First-principles data

| Formula | Case | Functional | Remark | Mean nearest-neighbour distance of silicon [angstrom] | Si displacement from the substitutional site [angstrom] | Mean bond distance between the atom to be replaced and its first neighbours in the perfect host crystal [angstrom] |
|---|---|---|---|---|---|---|
| cubic SrTiO3 (Pm-3m) doped with Si on 6.25% of the Ti sites (1.0×10²¹ cm⁻³) | periodic array of neutral dopants, at the undoped r2SCAN lattice, site symmetry m-3m | DFT (r2SCAN) | not checked against measurements | 1.839 | 0.00 | 1.953 |